Computed values

Q: What does r2SCAN+rVV10 give for hexafluorobutadiene adsorbed on β-Si3N4(0001) with 6.0 OH and 6.0 NH per nm² (coverage 0.67 per nm², intact) (remark: the surface is metastable, as it has a lower form)?
A: The min. nonbonded d(F···H), F in adsorbate, H in surface is 2.40 Å and the maximum change in C–F bond length upon adsorption is 0.018 Å.